Within r2SCAN+rVV10, a full inhibitor layer of hexafluoroacetylacetone (enol) (bound by Hhfac + OH* → C5HO2F6* + H2O) on OH-terminated amorphous HfO2 (6.7 OH nm⁻²) (grafting density 2.5 molecules/nm², 1.19 nm² simulation cell) (remark: one patch of a glass that a learned potential made) is found to have an average O-Hf bond length to the surface of 2.34 Å, an average Bader partial charge of the largest surface-bound fragment of a molecule of -0.80 e and a change in cell dipole moment relative to the uninhibited surface, positive with the positive end outward of -0.08 e Å.